When the (010) PtPdSi2 surface (space group Pmc21) (6.0 Å thin film) is calculated with MACE-MPA-0 (machine-learned potential), the surface energy is 1.70 J/m2.
We ran optB86b-vdW on a 2D sheet of 3R-molybdenum diselenide (3 layers thick) (remark: doubtful) and found that its electron affinity is 4.13 eV.
We ran DFT-PBEsol on neutral H_i in Na3AuS2 (space group R-3c) (pure-element reservoirs, 24-atom supercell) and found that its formation energy is 1.48 eV.
We ran DFT-PBE on Sn2PbMg3Se6 (space group C2/m) and found that its volume is 24.9 Å³/atom.
We ran DFT-PBE on the (11-20) Ge2SbAuTe5 surface (space group P3m1) (6.3 Å thin film) (remark: doubtful) and found that its density of states within about 0.2 eV of the Fermi level is 0.254 states/eV per atom.
We ran DFT (LDA) on a 2D sheet of tetragonal Bi2Pd (2 layers thick) and found that its density of states within about 0.2 eV of the Fermi level is 0.477 states/eV per atom.
When the (11-20) In3AlN4 surface (space group P3m1) (3.4 Å thin film) is calculated with DFT-PBEsol, the ionization potential is 5.62 eV.
We ran revPBE on Ga2PAs (space group P3m1) and found that its volume is 23.0 Å³/atom.